Computed values

compound; space group; case; method; remark; result
Sc₃RuC₄; No. 71; relaxed using the r2SCAN functional, a the shortest axis and c the longest; PBEsol + Boltzmann transport with a constant relaxation time; "the same calculation in r2SCAN missed its lab check on Hall coefficients for a constant mean free path; the lattice has imaginary phonons at 295 K in one or more functionals; the mean Hall coefficient's sign depends on the scattering that is assumed; so anisotropic that a polycrystal's value can lie far from the mean"; "ordinary R_H (B ∥ a, B → 0, 295 K) 4.06 ×10⁻¹⁰ m³/C; initial slope dρ_H/dB of the ordinary Hall resistivity for B ∥ b at 295 K (negative if electron-like) 2.89 ×10⁻¹⁰ m³/C; normal Hall coefficient at 295 K in a weak magnetic field parallel to c (negative for n-type conduction) 1.02 ×10⁻¹⁰ m³/C; orientationally averaged weak-field ordinary Hall coefficient at 295 K 2.65 ×10⁻¹⁰ m³/C"
low-density amorphous InGaZnO₄ (4.75 g/cm³); -; Zn atom (bonded to 3 O at 1.84 to 2.00 Å), quenched structure 7, no defects; r²SCAN with semicore states; "such values missed their lab check; a learned potential made the glass"; QCC C_Q for Zn-67 52.3 MHz
GaAs; No. 216; under uniaxial tension along [210], all other stress components relaxed; RPBE; -; "Cauchy stress at 15% tensile strain 9.77 GPa; Cauchy stress at 17.5% tensile strain 10.6 GPa; Cauchy stress at 20% tensile strain 11.1 GPa; Cauchy stress at 22.5% tensile strain 11.4 GPa; Cauchy stress at 25% tensile strain 11.6 GPa; Cauchy stress at 27.5% tensile strain 11.6 GPa"
4H-SiC; -; Re at the Si position (Re(Si)), k configuration on the Si sublattice, M(q = +2) = 1 μ_B, M(q = +1) = 2 μ_B; HISS; such values missed their lab check; "vertical luminescence energy for conduction-band electron capture, initial defect charge +2 3.05 eV; vertical photoionisation energy for hole release from charge state +2 0.63 eV"